{"formula": "diffusion of the Ta vacancy along the Σ13 (31-40) twin boundary in WC-type TaN", "xc": "r2SCAN meta-GGA", "remark": "not checked against measurements", "migration barrier (along [0001]) [eV]": 1.15, "migration barrier (along [5-720]) [eV]": 3.96, "migration barrier in the easiest direction minus the bulk's [eV]": -0.90, "migration barrier in the easiest direction minus the bulk's, plus the segregation energy [eV]": -2.00}
{"formula": "diffusion of the pair of substitutional S and a vacancy on Si sites along the (011) twin boundary in MnP-type NiSi", "xc": "RPBE", "remark": "not checked against measurements", "migration barrier (along [100]) [eV]": 1.33, "migration barrier (along [01-1]) [eV]": 1.33, "migration barrier in the easiest direction minus the bulk's [eV]": -0.04, "migration barrier in the easiest direction minus the bulk's, plus the segregation energy [eV]": -0.28}